Calculated properties

## monoclinic HfO2 (P21/c), Zr on Hf's site next to interstitial H, charge +1, atom: Hf with 7 O at 2.07 to 2.18 Å and 1 H at 2.35 Å, 2.4 Å from the defect
HSE06 ΔSCF on r2SCAN geometries results
remark: such values missed their lab check, which had only other elements; the frozen core may make Hf's shifts 10 to 20% too large
Hf 4f core-level shift relative to the perfect crystal: 0.37 eV

## ordered Hf$_{0.5}$Zr$_{0.5}$O$_2$ (Pc), N-Si pair (NO–SiHf), polar orthorhombic phase, Hf and Zr in alternate (001) planes, charge -1, on the O site with 2 Hf at 2.12 to 2.24 Å and 2 Zr at 2.15 to 2.26 Å, atom: Hf with 6 O at 2.03 to 2.29 Å and 1 N at 2.23 Å, 2.2 Å from the defect
r2SCAN ΔSCF results
remark: such values missed their lab check, which had only other elements; the frozen core may make Hf's shifts 10 to 20% too large
Hf 4f core-level shift relative to the perfect crystal: -0.47 eV
Hf 4f initial-state CLS vs. defect-free bulk: -0.45 eV
ΔE$_B$(Hf 4f) due to final-state effects (vs. the pristine host): -0.02 eV

## amorphous HfO2 on amorphous SiO2, Hf atom (bonded to 6 O at 1.95 to 2.59 Å; 4.6 Å from the defect's centre; 1.7 Å into the amorphous HfO2 from the interface) at interstitial H (charge +1; 1.7 Å into the amorphous SiO2 from the interface) in a stack
PBEsol ΔSCF on HSE06 geometries results
remark: atoms' shifts narrowly missed their lab check; one small model of the interface; the frozen core made Hf's shifts 21% too large in test molecules
Hf 4f core-level shift (CLS) referenced to the same atom in the defect-free cell: 0.29 eV
Hf 4f initial-state shift referenced to the same atom without the defect: 0.31 eV
final-state (screening) contribution to the Hf 4f binding energy shift relative to the same atom in the defect-free structure: -0.02 eV

## amorphous HfO$_2$ capacitor with TiN(001) electrodes and 5.2 excess O atoms per nm², Hf atom (bonded to 7 O at 2.06 to 2.34 Å and 1 N at 2.75 Å; bonded to the added N; 3.4 Å into the amorphous HfO2 from the electrode's outer plane) at N on O's site (2.1 Å into the amorphous HfO2 from the electrode's outer plane) in a stack
LAK ΔSCF on r2SCAN geometries results
remark: atoms' shifts narrowly missed their lab check; one small model of the interface; the stack has a lower, rebuilt form; the frozen core made Hf's shifts 21% too large in test molecules
Hf 4f core-level shift (CLS) referenced to the same atom in the defect-free cell: -0.08 eV

## a-HfO$_2$ on a-Al$_2$O$_3$, Hf atom (bonded to 6 O at 1.97 to 2.49 Å; 3.8 Å from the defect's centre; 0.5 Å into the amorphous HfO2 from the interface) at an O vacancy (charge 0; 4.1 Å into the amorphous HfO2 from the interface) in a stack
HSE06 ΔSCF results
remark: atoms' shifts narrowly missed their lab check; one small model of the interface; the frozen core made Hf's shifts 21% too large in test molecules
hafnium 4f binding energy minus its average over the interior of the amorphous HfO$_2$ lacking the defect: -0.39 eV

## orthorhombic Hf0.5Zr0.5O2(100) on amorphous SiO2, Hf atom (bonded to 7 O at 2.04 to 2.23 Å; 6.2 Å from the defect's centre; 4.0 Å into the orthorhombic Hf0.5Zr0.5O2 from the interface) at interstitial H (charge +1; 2.2 Å into the orthorhombic Hf0.5Zr0.5O2 from the interface) in a stack
HSE06 ΔSCF results
remark: atoms' shifts narrowly missed their lab check; one small model of the interface; the alloy is an ordered stand-in; the frozen core made Hf's shifts 21% too large in test molecules
core-level Hf 4f binding-energy shift (relative to the mean line inside the orthorhombic Hf0.5Zr0.5O2 without the defect): 0.05 eV

## amorphous HfO2 on amorphous In3GaZn2O8, Hf atom (bonded to 8 O at 2.04 to 2.42 Å; 5.2 Å into the amorphous HfO2 from the interface) in a stack
PBEsol ΔSCF on HSE06 geometries results
remark: atoms' shifts narrowly missed their lab check; one small model of the interface; the frozen core made Hf's shifts 21% too large in test molecules
Hf 4f CLS vs. mean BE inside a-HfO$_2$: -0.35 eV
Hf 4f XPS shift (initial-state part, referenced to the average peak position inside the amorphous HfO$_2$ film): -0.33 eV
final-state screening component of the Hf 4f XPS shift from the mean line in the bulk-like region of the amorphous HfO$_2$: -0.02 eV

## HfO2/SiO2 on Si(001) (model 2), Hf atom (bonded to 7 O at 2.02 to 2.79 Å; 4.2 Å into the amorphous HfO2 from the SiO2/HfO2 interface nearest the channel's upper face) in a stack
r2SCAN ΔSCF on HSE06 geometries results
remark: atoms' shifts narrowly missed their lab check; one small model of the interface; a final state kept from drawing electrons into an empty level; the frozen core made Hf's shifts 21% too large in test molecules
Hf 4f CLS vs. mean BE inside a-HfO$_2$: 0.34 eV